We ran r2SCAN meta-GGA on the thallium zinc beryllium fluoride TlZnBe3F9 in P-6c2 and found that its distance between the nearest beryllium and fluorine atoms is 1.53 angstrom, its distance between the nearest zinc and fluorine atoms is 2.02 angstrom and its distance between the nearest thallium and fluorine atoms is 2.82 angstrom.

When intermetallic Y3Sn5Bi2 in Cmmm is calculated with r2SCAN+rVV10, the modulus of rigidity (G) is 27.8 GPa, the elastic modulus (E) is 72.8 GPa, the negative ratio of transverse to axial strain is 0.31, the D_calc is 7.90 g/cc, the K is 62.2 GPa and the universal anisotropy index A^U is 0.74.